With DFT-HSE06, we obtain for interstitial Ru in silicon carbodiimide nitride (Aea2) (remark: a lower state may be missing; the carriers may be the host's own; a charge may not be stable; this method missed its lab check) a lowest thermodynamically stable charge state of -4 e. Calculations on the reaction ScCp2Cl* → ScCp2* + Cl* on Al/Sc-terminated Al3Sc(111) precovered with 15.3 Al per nm² (surface cell area 2.03 nm²) with r2SCAN+rVV10//rev-vdW-DF2 (remark: the same calculation in rev-vdW-DF2 missed its lab check on clean surfaces' barriers; the surface itself rearranges; the layer rearranges into a higher form than its reference, and a lower one may exist; only an estimate, as no saddle converged) yield an activation barrier relative to the adsorbed reactant of 0.81 eV and an E_TS relative to the gas-phase reactant of -0.76 eV. Calculations on a 4-atom Fe cluster on the bare RuAl(110) surface (not reacted with the substrate) with DFT-PBEsol (remark: the same calculation in r2SCAN+rVV10 missed its lab check) yield a heaped or upright form energy, taken relative to the flat-lying form of 1.39 eV. With DFT-r2SCAN, we obtain for interstitial Zr in tantalum nitride (Ta5N6) (P6_3/mcm) (remark: not checked against measurements; the ideal crystal is unstable in this method; it pushes an atom of Ta off its site) a solution energy of Zr relative to bulk Zr of -0.12 eV.